Simulation summary

At the PBEsol (partly with r2SCAN force constants) + T-matrix and Boltzmann transport level, a Sn atom occupying an In lattice site in wurtzite InN in P6₃mc ([defect] = 1×10²⁰ cm⁻³, q = +1, ignoring scattering from mobile carriers) (remark: the same calculation in r2SCAN missed its lab check on dopants that give free carriers; the defect's scattering is probably a little low; the host's gap nearly or wholly closes in this functional) shows a mode-averaged phonon-defect scattering rate at 0.5 THz with only the interatomic force constants (IFCs) perturbed of 0.0033 ns⁻¹, a mode-averaged phonon-defect scattering rate at 1 THz with only the interatomic force constants (IFCs) perturbed of 0.052 ns⁻¹, a mode-averaged phonon-defect scattering rate at 1.5 THz with only the interatomic force constants (IFCs) perturbed of 0.26 ns⁻¹, a mode-averaged phonon-defect scattering rate at 2 THz with only the interatomic force constants (IFCs) perturbed of 0.91 ns⁻¹, a mode-averaged phonon-defect scattering rate at 3 THz with only the interatomic force constants (IFCs) perturbed of 6.8 ns⁻¹ and a mode-averaged phonon-defect scattering rate at 4 THz with only the interatomic force constants (IFCs) perturbed of 9.5 ns⁻¹.

At the PBEsol level, the clean GaN(101̄0) surface with an adsorbed Al_5 cluster (best structure from the search, no reaction with the substrate) (remark: the same calculation in r2SCAN+rVV10 missed its lab check) shows an energy gain per atom on clustering of isolated adatoms (positive if clustering is favourable) of 0.75 eV, an adatom detachment energy (one atom, final state an isolated adatom) of 1.01 eV, an energy per atom relative to the bulk metal of 0.11 eV, an Eb = (E_slab + n E_atom − E_cluster/slab)/n of 3.70 eV and an energy to split into supported clusters of 3 and 2 atoms of 1.37 eV.

At the DD-PBE0 level, low-density a-InGaZnO₄ (4.75 g/cm³) with interstitial H (168-atom supercell, sample 5, EF at the CBM, referenced to ½H₂) (remark: a learned potential made the glass; the activation energy is too high, to judge by measurements) shows an E_form,min + E_mig (long-range), charge +1 of 1.36 eV.

According to B2GP-PLYP-D3(BJ)//ωB97X-D3(BJ), the gas-phase dissociative ionization e⁻ + HiPr-amd → (CH3)2CHNC(CH3)NH⁺ (rearranged) + iPr + 2 e⁻ (parent molecule: N,N'-diisopropylacetamidine) (remark: this method's mean absolute error is over its lab check's limit) has a thermodynamic threshold energy at 0 K of 8.97 eV.

According to transition-state theory on r2SCAN+rVV10 (no better than guessing on published processes), the initial uptake of tricarbonyl(trimethylenemethane)ruthenium after the inhibitor acetylacetone (enol) (100 Pa; a full layer wherever it stays) on bare Mo(110) versus amorphous SiO2 with 4.1 OH per nm² (precursor at 10 Pa) (remark: this method missed its lab check on sticking probabilities; first steps on ideal surfaces, not a film's selectivity; one patch of a glass that a learned potential made; the limits are for a further step that takes 1 s or no time; the reference surface relaxed to a lower form; the slab has a lower form; this approach missed its lab check on selectivity; uptake on Mo(110) may be too high) has a minimum log10 ratio of the uptake rate on Mo(110) to that on SiO₂ at 250 °C of -21.0, a minimum log10 ratio of the uptake rate on Mo(110) to that on SiO₂ at 350 °C of -17.8, an upper limit of the log10 uptake-rate ratio Mo(110)/SiO₂ at 250 °C of -19.5 and an upper limit of the log10 uptake-rate ratio Mo(110)/SiO₂ at 350 °C of -14.5.

At the r2SCAN level, tetragonal (P42/nmc) ZrO2 with Y on 3.12% of the cation sites and F on 1.56% of the anion sites (stress-free, one quasi-random Zr31YO63F cell) (remark: the same calculation in r2SCAN+rVV10 missed its lab check) shows a one third of the trace of the static dielectric tensor at fixed strain of 57.3, a lowest principal static dielectric constant at constant strain of 18.3, an intermediate principal value of the clamped static dielectric tensor of 73.7 and a largest principal low-frequency dielectric constant, clamped (fixed strain) of 79.9.

At the HSE06 on r2SCAN geometries level, an O atom (bonded to 1 In, 1 Ga and 1 Zn; 3.80 Å from the defect) at an O vacancy (charge 0; the missing O was bonded to 2 In, 1 Ga and 1 Zn; nearest metals Zn at 1.8 Å, In at 1.8 Å, Ga at 2.3 Å, In at 2.6 Å and Zn at 3.3 Å) in a-In–Ga–Zn–O with cation ratio In:Ga:Zn = 1:3:6 (remark: such values missed their lab check; a learned potential made the glass; it may ionize in a larger cell) shows a ¹⁷O quadrupolar coupling constant C_Q of 6.20 MHz.

At the LAK + Boltzmann transport with a constant relaxation time level, MoSi2-type Zr2Pd in I4/mmm (r2SCAN structure) (remark: the same calculation in r2SCAN missed its lab check on Hall coefficients for a constant mean free path) shows an ordinary low-field Hall coefficient RH for B ∥ a at 295 K (negative for electrons) of 2.10 ×10⁻¹⁰ m³/C, a low-field ordinary Hall coefficient RH at 295 K for B ∥ c of -2.43 ×10⁻¹⁰ m³/C and a direction-averaged ordinary low-field Hall coefficient RH at 295 K (negative for electrons) of 0.588 ×10⁻¹⁰ m³/C.

At the PBEsol level, a (110) superlattice of perovskite SrTiO3 and BaTiO3 (2 and 2 cation planes in turn, stress-free, space group Pc, pseudocubic axes a ≤ b, single domain at 0 K and fixed strain) (remark: the same calculation in r2SCAN+rVV10 missed its lab check; seems to include a switch that may be irreversible; the cell is polar, so this may be a frozen ferroelectric's response; omits the quantum motion that keeps real SrTiO3 non-polar) shows a relative permittivity perpendicular to the layers, evaluated between ±1 MV/cm of 361, a dielectric polarisation induced along the layer normal by a 1 MV cm⁻¹ field of 31.83 μC/cm² and a dielectric energy density under a field of 1 MV/cm applied normal to the layers of 5.82 J/cm³.

According to PBEsol + Boltzmann transport with a constant relaxation time, Sn₂Li₅ in R3̄m (r2SCAN-relaxed structure) (remark: the same calculation in r2SCAN missed its lab check on Hall coefficients for a constant mean free path) has an ordinary low-field Hall coefficient RH for B ∥ a at 295 K (negative for electrons) of 3.63 ×10⁻¹⁰ m³/C, a low-field ordinary Hall coefficient RH at 295 K for B ∥ c of 3.40 ×10⁻¹⁰ m³/C and a direction-averaged ordinary low-field Hall coefficient RH at 295 K (negative for electrons) of 3.55 ×10⁻¹⁰ m³/C.

According to rev-vdW-DF2, adsorbed Ta(HI)NI₃ on ε-TaN(101̄1) (N termination) (remark: this method missed its lab check; some starts fell apart, so it may be short-lived) has a formation energy referenced to solid Ta and gas-phase HI, NH₃ and H₂ of -6.78 eV.

At the rev-vdW-DF2 level, SiCl₂F₂ adsorbate on Ru/Si-terminated RuSi(110) in the CsCl structure (remark: this method missed its lab check) shows an E_ads (negative if bound) of -0.33 eV and an E_f (vs. HF(g), SiH₄(g), HCl(g), H₂(g)) of -4.47 eV.

According to HSE06, a Ti interstitial defect in baddeleyite-type HfO₂ (energetically preferred configuration in each charge state) (remark: the spin is unsure; not checked against measurements) has a ΔV_rel (q = +2, EF = EV) of 6.9 Å3, an Ω_rel for q = +2 with EF at the conduction-band minimum of 7.0 Å3, a slope of defect formation energy vs. (001) biaxial tensile strain, charge state +2, Fermi level at VBM of -114 meV/% and a slope of defect formation energy vs. tensile strain, uniaxial stress along [100], charge +2, Fermi level at the valence band edge of 52 meV/%.

According to r2SCAN ΔSCF on r2SCAN+rVV10 geometries, an N atom (bonded to 2 H and N, and to Ti of the surface) of intact adsorbed N2H4 on bare C54-phase TiSi₂(001) (surface concentration Γ = 0.64 nm⁻²) (remark: not checked against measurements; the thin slab distorts; the surface is metastable, as it has a lower form) has a vacuum-referenced N 1s binding-energy shift (work function of the adsorbate-free surface added) vs. gas-phase N₂H₄ (N bonded to 2 H and N) of -1.03 eV, an initial-state term of ΔEB(N 1s) relative to N bonded to 2 H and N in gaseous N₂H₄ (adsorbate-free work function φ added to the surface EB) of 2.03 eV and a screening contribution to the N 1s binding energy shift with respect to N bound to 2 H and N in gaseous N₂H₄ (adsorbate-free surface work function added) of -3.06 eV.

At the harmonic transition-state theory on rev-vdW-DF2 level, the reaction acac* → CH3C(CH)O* + CH3CO* on Al/Rh-terminated RhAl(110) (acac: acetylacetonate) (remark: this method missed its lab check on barriers) shows a log10 of the forward rate coefficient in s⁻¹ at 200 °C of 6.8, a log10 of the forward rate coefficient in s⁻¹ at 300 °C of 8.0, a log10 of the forward rate coefficient in s⁻¹ at 400 °C of 8.8 and a log10 of the reverse rate coefficient in s⁻¹ per surface site at 300 °C, for unit coverages of the reacting species of 7.0.

At the transition-state theory on HSE06-D3(BJ)//r2SCAN+rVV10 level, the reaction N-H* + MoO2Br2 → N-MoO2Br* + HBr on AlN(0001) with θ(NH₂) = 0.75 and θ(NH₃) = 0.25 per top-layer Al atom (1.00 nm² surface unit cell, gas-phase pressure of 10 Pa) (remark: r2SCAN+rVV10 missed its lab check on sticking probabilities; the polar slab has an unscreened field) shows a log10 of the reaction probability at 250 °C of -1.8.

At the HSE06 on r2SCAN geometries level, an O atom (bonded to 1 In, 2 Ga and 1 Zn; 3.12 Å from the defect) at an O vacancy holding two H (charge +2; as one H on metal and a hydroxyl; the missing O was bonded to 2 In and 1 Ga; nearest metals In at 2.1 Å, In at 2.4 Å, Ga at 2.4 Å, Ga at 3.2 Å and Zn at 3.5 Å) in a-In–Ga–Zn–O with cation ratio In:Ga:Zn = 3:1:2 (remark: such values missed their lab check; a learned potential made the glass) shows a ¹⁷O quadrupolar coupling constant C_Q of -2.87 MHz.

According to DD-RSH-CAM, a Mg interstitial defect in sphalerite ZnTe (remark: the guest may have taken a host atom's site) has a d_min(Mg–Zn), q = 0 of 2.68 Å.

According to PBE0-D3(BJ), the gas-phase reaction AlH2(vinyl) → AlH + C2H4 (remark: not checked against measurements) has a reaction enthalpy at 298 K of 128.5 kJ/mol and a ΔS(298 K, 1 bar) for the reaction of 119 J/(mol K).

At the scalar-relativistic r2SCAN level, the B–Mo pair (neutral atoms, isolated) (for the lowest-energy unrestricted determinant found) (remark: spin-contaminated, so the true ground state's may differ) shows a Nα − Nβ at R = 1.5 Å of 1.

At the transition-state theory on r2SCAN+rVV10 level, the reaction MoOF4 → MoOF3* + F* at a full inhibitor layer of (dimethylamino)trimethylsilane (bound by SiMe3(NMe2) + H* → SiC3H9* + C2H7N; 2.7 per nm²) on a-Al₂O₃ with an OH site density of 7.2 sites/nm² (1.11 nm² surface unit cell, gas-phase pressure of 10 Pa) (remark: not checked against measurements; from a constrained structure, not a true saddle; one patch of a glass that a learned potential made; the product can fall back, so it assumes a further step that takes 1 s; the slab has a lower form; with estimated vibrations) shows a log10 of the net rate per site in s⁻¹ at 250 °C, ignoring competing reactions of -11.6, a log10 of the net rate per site in s⁻¹ at 400 °C, ignoring competing reactions of -12.2 and a log10 of the net rate per site in s⁻¹ at 550 °C, ignoring competing reactions of -12.5.

At the PBE0-D3(BJ) on r2SCAN+rVV10 geometries level, the reaction Si-Si + H2O → Si-OH + H-Si of one molecule with one Si-Si bond in hydrogenated amorphous silicon-carbon alloy (a-SiC:H) with 42 at.% H (model composition Si₄₀C₄₄H₆₀) (reaction at one typical bond 2.41 Å long, with 3 C and 1 Si around the attacked silicon and 3 C and 1 Si around the outgoing one, whose remaining bonds lie 100°, 104° and 118° from the reacting bond) (remark: the same calculation in r2SCAN+rVV10 missed its lab check on reaction energies; the glass is a bond-switching model) shows an E(product) − E(empty glass) − E(free molecule) of -0.15 eV.

According to HSE06, a H interstitial defect in c-Si (charge state -1) (remark: from a small supercell, whose images affect the defect strongly) has a dNN(H–Si) of 1.73 Å, a spring constant for stretching between hydrogen and the closest silicon atom of 1.3 eV/Å², a hydrogen–silicon separation for the 2nd through 4th closest neighboring silicon atoms of 2.45 Å, a k_stretch(H–Si) for the 2nd–4th closest Si atoms to H of -0.6 eV/Å², a 5th to 7th shortest H–Si interatomic distance of 2.62 Å and a radial spring constant between hydrogen and the 5th to 7th closest silicon atoms of 0.8 eV/Å².

According to RPBE//PBE0-D3(BJ), the gas-phase reaction SiBr3N(CH3)2 → CH3NCH2 + SiHBr3 (remark: the same calculation in ωB97M-V missed its lab check on main-group barriers) has a ΔH‡(298 K), single step of 273.3 kJ/mol.

At the RPBE level, Hg substituting for Al at the Σ7 (321)[-111] symmetric tilt grain boundary in fcc Al (one Hg atom per 0.30 nm² of boundary, pulled along its normal at 0 K with the lateral lattice held, 52-site bicrystal 4.9 Å across at its narrowest with boundaries 14 Å apart, strain counted from the clean bicrystal's length, tension positive) (remark: not fully relaxed; a rearranged structure's, as it has already given way in part) shows a normal stress at 24% elongation of 3.3 GPa.

According to r2SCAN, a vacancy of Si next to interstitial O in beta-Si3N4 in P63/m (charge -3, Cs symmetry) (remark: the defect has a further local mode, which wasn't calculated) has a length of the defect's O-N bond of 1.345 Å and a net integrated spin magnetization of 1 μ_B.

At the LC-ωPBE-D3(BJ)/SMD//B3LYP-D4 level, the aqueous cleavage of the Sn-O bond of Sn(CH3)(OH)2-OSn(OH)2CH3 (a cluster model of a tin-oxo resist) by water (helped by NH3) (3 more waters included explicitly, 1 mol dm⁻³ etchant, proceeds by hydrolysis) (remark: this method missed its lab check; includes the metal's uptake of water; the metal may hold too few waters; forms with a further bridge, which can be much lower, were left out) shows a Gibbs energy change ΔG for forming the prereaction complex from the separated reactants at 25 °C of -17.8 kJ/mol and a relative free energy of the product complex (PC) at 25 °C, with the sum of the isolated reactants set to zero of -12.6 kJ/mol.

According to HSE06 on r2SCAN geometries, an O atom (bonded to 1 In, 1 Ga and 1 Zn; 2.74 Å from the defect) at an O vacancy (charge +2; the missing O was bonded to 1 In, 2 Ga and 1 Zn; nearest metals Ga at 1.9 Å, Ga at 2.2 Å, Zn at 2.3 Å, In at 2.7 Å and Ga at 3.0 Å) in a-In–Ga–Zn–O with cation ratio In:Ga:Zn = 2:3:1 (remark: such values missed their lab check; a learned potential made the glass) has a ¹⁷O quadrupolar coupling constant C_Q of 6.15 MHz.

At the B3LYP-D4/C-PCM level, the intermediate in the aqueous oxidation of the Si-Si bond of Si(OH)-Si across the dimer of a nine-atom cage cut from Si(100) and capped with H (a cluster model of silicon) by peracetic acid (3 further explicit waters, etchant at 1 mol/L, multistep oxidation; at this point: adduct) shows a silicon–silicon separation along the bond to the leaving group of 2.385 Å.

According to ωB97M-V//PBE0-D3(BJ), the gas-phase reaction Mo(CO)5(NMe3) → Mo(CO)4(NMe3) + CO (remark: this method missed its lab check) has a DH_298 (bond dissociation enthalpy) of 139.5 kJ/mol, a ΔGr at 298 K and 1 bar of 94 kJ/mol, a ΔGr at 500 K and 1 bar of 63 kJ/mol and a ΔGr at 700 K and 1 bar of 32 kJ/mol.

According to transition-state theory on r2SCAN+rVV10, tricarbonyl(cycloheptatriene)molybdenum adsorbed on a full inhibitor layer of trimethoxy(propyl)silane (bound by Si(nPr)(OMe)3 → SiC5H13O2* + CH2O* + ½ H2; 2.0 per nm²), less one molecule per cell, on bare Mo(110) slab (1.54 nm² surface unit cell, gas-phase pressure of 10 Pa) (remark: not checked against measurements; a structure isn't fully relaxed; with estimated vibrations) has a log10 of the equilibrium fractional coverage by the intact molecule at 250 °C, ignoring reactions of 0.0.

At the r2SCAN-D4/SMD//B3LYP-D4 with no outer waters level, the aqueous conversion of [RuF2(OH)3(H2O)]⁻ (octahedral, triplet) to [RuF2(OH)3]⁻ (trigonal bipyramidal, singlet) (water in the balanced reaction taken as liquid) (remark: not checked against measurements) shows a change in standard Gibbs free energy at 25 °C of 35.5 kJ/mol.